Calculated properties

At the r2SCAN meta-GGA level, hexagonal NiCuP (space group #189) shows an occupied Ni d-band center of -2.73 eV.